Q: What does LDA give for W2CoAg [Pmm2] (at 6 GPa)?
A: The DOS within ~0.2 eV of E_F is 0.813 states/eV per atom and the mean Fermi speed is 3.315 10⁵ m/s.